Computed values

compound; system; theory; r(H–C) for the bond being formed [angstrom]; forming-bond H-C Mayer BO
the transition state of the gas-phase protolysis SiH(CH3)(OH)2 + H2O → SiH(OH)3 + CH4; singlet path; ωB97X-D3(BJ); 1.37; 0.43